## monoclinic hafnium dioxide [P2_1/c, monoclinic], S_O–Ta_Hf center, charge +1, on the O site with 3 Hf at 2.04 to 2.14 Å, atom: Hf with 6 O at 2.03 to 2.25 Å and 1 S at 2.55 Å, 2.6 Å from the defect
r2SCAN meta-GGA results
Hf Bader charge q (ground state): 2.59 e
defect-induced change in the Bader charge on hafnium: -0.06 e

## bixbyite indium sesquioxide, Hf_In–F_i center, charge 0, on the In site with 6 O at 2.13 to 2.23 Å, atom: Hf with 6 O at 2.06 to 2.19 Å and 1 F at 2.10 Å, part of the defect
r2SCAN meta-GGA results
Hf Bader charge q (ground state): 2.67 e